Calculated properties

At the RPBE level, Mo at the [11̄00](112̄2) STGB in hcp Ru (tilt axis [11̄00], boundary plane (112̄2)) (0.95 nm² per solute atom) (remark: the same calculation in r2SCAN missed its lab check) shows a segregation energy at the most stable site, relative to a substitutional site in bulk Ru (negative = favorable segregation) of -0.14 eV.

At the rev-vdW-DF2 level, adsorbed CH₃CH₂CH₂CH₃ on Si-terminated C54-TiSi₂(111) shows an adsorption zero-point energy difference, adsorbed minus free state of 0.01 eV, a net QTAIM charge on the adsorbate of -0.06 e, an adsorbate-induced work function change, one adsorbate per 1.36 nm² of -0.08 eV and an ω_max of the adsorbate (harmonic) of 2997 cm^-1.

At the r²SCAN+rVV10 level, the etch step (*Si)SiHCl2 → *SiH + SiCl2(g) (SiCl2 leaving) on hydrogen-terminated silicon (111) with one Si-H bond per top-layer atom (cell area 1.15 nm²) shows a zero-point correction to the activation barrier of -0.07 eV and a zero-point correction to the reaction energy (to the separated products) of -0.07 eV.

At the r²SCAN+rVV10 level, the reaction Ta-O + H2O → Ta-OH + H-O of one molecule with one Ta-O bond in non-crystalline Ta₂O₅ (one bond selected for low ETS, r = 2.06 Å, CN(attacked Ta) = 5 O, CN(leaving O) = 2 Ta, θ(Ta–O–Ta) = 139°) (remark: not checked against measurements; a learned potential made the glass; other bonds change too; the search is unsure in glasses with a metal) shows a reactant complex energy with respect to the isolated molecule and the empty glass of -0.84 eV.